crystal & space group & theory & mean distance from the Nb site to its first shell of neighbours [Å] \\
\hline
Ti2Nb5 & C2/m & r2SCAN & 3.011 \\
CoNb2Si2 & C2/m & r2SCAN & 2.713 \\